Computed values

r²SCAN gives a Ga atom (bonded to 4 O; 3.64 Å from the defect) at an O vacancy (charge 0; the missing O was bonded to 1 In and 2 Ga; nearest metals In at 1.6 Å, Ga at 1.6 Å, Ga at 2.5 Å, Ga at 3.3 Å and Ga at 3.6 Å) in amorphous InGaZnO4 of low density (4.75 g/cm³) (remark: such values missed their lab check; a learned potential made the glass; includes a lasting rearrangement of the glass) a ⁷¹Ga quadrupolar coupling constant C_Q of -15.4 MHz and an asymmetry parameter of the nuclear quadrupole interaction of 0.77.